Calculated properties

GeO₂/Ge(001) interface with P substituting the Ge of a dangling bond backed by two Ge and one O, in the germanium, 0.8 Å away from interface 1 by DFT-r2SCAN (remark: one site in one model; shallow levels aren't counted) => charge state of lowest formation energy over the whole Ge band gap 0.00 e
O interstitial near the Ge(001) interface with Al₂O₃, 6.3 Å into the amorphous Al2O3 from interface 2, the lower (001) face of Ge against Al2O3, bonded to 1 Al + 1 O at charge 0 by DFT-r2SCAN (remark: one site in one model; shallow levels aren't counted) => charge state of lowest formation energy over the whole Ge band gap 0.00 e